Calculated properties

compound & symmetry & method & result \\
\hline
KCdP & P6$_3$/mmc & PET-OMat-S (machine-learned potential) & shear modulus (Hill average) 18.85 GPa; Young's modulus (Hill average) 46.29 GPa; elastic constant C11 85.11 GPa; elastic constant C12 30.44 GPa; elastic constant C13 7.15 GPa; elastic constant C33 32.90 GPa \\
HfRu$_2$Cd & P4/mmm & PBEsol+SOC & net magnetic moment 0.13 μB/atom \\